Calculated properties

rhombohedral Ba<sub>3</sub>Bi<sub>2</sub> [R-3] by HISS+SOC (remark: doubtful: the gap is so narrow that the bands may be crossed or inverted) => calculated E<sub>g</sub>^dir 0.124 eV
rhombohedral BaNiF<sub>6</sub> (barium hexafluoronickelate(IV)) [R-3m], +1% uniaxial strain along [1-100] by r²SCAN+rVV10 => calculated E<sub>g</sub>^dir 2.101 eV
rhombohedral BaSrPBr [R3m] by DSH => calculated E<sub>g</sub>^dir 2.821 eV
rhombohedral CaB<sub>2</sub>SiO<sub>6</sub> [R-3] by HSE06 => calculated E<sub>g</sub>^dir 7.928 eV
tetragonal Ti<sub>4</sub>Pt<sub>4</sub>PbSi<sub>3</sub> [I-42m] by r²SCAN50 => calculated E<sub>g</sub>^dir 3.370 eV
tetragonal BeZn<sub>2</sub>CdS<sub>4</sub> [P-42m] by evGW@r²SCAN => calculated E<sub>g</sub>^dir 3.959 eV
trigonal Al<sub>3</sub>As<sub>2</sub>Sb [P3m1] by HSE06 => calculated E<sub>g</sub>^dir 1.438 eV
trigonal ScAlN<sub>2</sub> [P3m1], -0.75% uniaxial strain along [11-20] by evGW@r²SCAN => calculated E<sub>g</sub>^dir 5.130 eV
rhombohedral ZnSiN<sub>2</sub> (zinc silicon nitride) [R3m], -0.5% biaxial strain in the (10-10) plane by HSE06+D3(BJ) => calculated E<sub>g</sub>^dir 2.100 eV
AlRhF6 [R-3], +1.5% uniaxial strain along [1-100] by vdW-DF-C09 => calculated E<sub>g</sub>^dir 1.878 eV
tetragonal Sr<sub>2</sub>LaNbO<sub>6</sub> [I4/m] by r²SCAN+D3(BJ) => calculated E<sub>g</sub>^dir 3.782 eV
ZnS [R3m], on the lattice of ZnSe by PBEsol+U => calculated E<sub>g</sub>^dir 1.576 eV; vs experiment: unstrained ZnS (zincblende, F-43m): band gap 3.8 eV (direct)
beta-strontium cyanamide [R-3m] by HSE06@PBE => calculated E<sub>g</sub>^dir 5.341 eV
trigonal W<sub>2</sub>S<sub>3</sub>Te [P3m1], +2% uniaxial strain along [11-20] by HSE06+D3(BJ) => calculated E<sub>g</sub>^dir 1.233 eV
Ga4P3Sb [I-42m] by HSE06 => calculated E<sub>g</sub>^dir 1.627 eV
tetragonal PbSi<sub>4</sub>C<sub>5</sub> [I-4] by HSEsol => calculated E<sub>g</sub>^dir 3.223 eV
tetragonal MgCu<sub>2</sub>GeTe<sub>4</sub> [I-42m], at 8 GPa by r2SCAN => calculated E<sub>g</sub>^dir 0.703 eV
InAl4As4Sb [Imm2] by evGW0@r²SCAN => calculated E<sub>g</sub>^dir 1.815 eV
zincblende magnesium sulfide by PBE0 => calculated E<sub>g</sub>^dir 5.242 eV
LaAuOS [Cmme] by RS-DDH => calculated E<sub>g</sub>^dir 1.797 eV
tetragonal Ca<sub>2</sub>HgP<sub>2</sub> [I4/mmm], on the lattice of Sr2HgP2 by LAK => calculated E<sub>g</sub>^dir 1.518 eV
orthorhombic YAgSSe [Cmm2], +2.25% uniaxial strain along [010] by LDA+SOC => calculated E<sub>g</sub>^dir 0.721 eV
monoclinic Al<sub>4</sub>GeO<sub>8</sub> [C2/m], -2% uniaxial strain along [100] by TASK => calculated E<sub>g</sub>^dir 6.144 eV
monoclinic SeOF<sub>2</sub> (seleninyl fluoride) [P2<sub>1</sub>/m] by rVV10 => calculated E<sub>g</sub>^dir 3.719 eV